First-principles data

When In2GaAl2N5 in F222 is calculated with PET-MAD-S 1.6 (machine-learned potential), the volume is 12.5 A^3/atom.
When C substituting for N in Ba3Si6N2O12 in P-3 (1 in 4) is calculated with r2SCAN (remark: doubtful: two programs disagree under PBEsol), the substitution energy is 4.01 eV.
We ran PBEsol on indium iron fluoride (InFeF3) in Pm-3m and found that its electronic density of states near the Fermi level (within about 0.4 eV) is 0.669 states/eV per atom, its spin polarisation near the Fermi level is -99.98 % and its largest single-site spin moment (m_max) is 3.535 μB.
When CuI2Br in P21/m is calculated with r2SCAN, the average nearest-neighbor distance around Br (CN = 2) is 2.481 Å.
We ran PBEsol on the (100) facet of Cr-Fe-Rh compound CrFe2Rh in I4/mmm (3.6 Å slab) and found that its total magnetic moment per atom is 1.41 Bohr magnetons per atom.
When Ba4N4ClF in C2 is calculated with PET-MAD-S 1.6 (machine-learned potential), the E_f is -1.59 eV/atom.
When barium silver oxide (BaAg2O2) in I41/amd is calculated with r2SCAN, the lattice constant a is 5.856 Å, the c lattice constant is 10.81 Å, the ρ_calc is 6.901 g/cm^3, the ⟨dNN⟩ is 2.178 Å and the average nearest-neighbor distance around Ag (CN = 2) is 2.077 Å.
When the (100) surface of MnPdNiGa in I-4m2 (5.7 Å film) is calculated with r2SCAN+rVV10, the work function is 4.39 eV.
We ran LDA on a neutral Ge interstitial in Sn3Ge3Si4 in Cm (30-atom cell, from the pure elements) (remark: doubtful: it includes the strain energy of another functional's geometry) and found that its formation energy E_f is 2.64 eV.
We ran r2SCAN+SOC on a silicon atom occupying an antimony lattice site (site 7 of 8) in ordered In0.75Al0.25Sb in Cm (1 out of 16) (remark: doubtful: it includes the strain energy of another functional's geometry) and found that its substitution energy is 1.13 eV.
When SrSnS2 in Pmn21 is calculated with HSE06, the computed E_gap is 0.92 eV.
When Ca4AuSnN2 in Amm2 is calculated with r2SCAN+SOC, the electronic density of states near the Fermi level (within about 0.2 eV) is 0.231 states/eV per atom.